Crystal	Symmetry	Case	Functional	Result
Si5C	Cmc2_1	O-for-C substitution, 1 in 6	SevenNet-0 (machine-learned potential)	substitution energy -2.98 eV
(100)-oriented CsPbCl2Br surface	P4/mbm	7.7 Å film	PBEsol	electron affinity (EA) 3.26 eV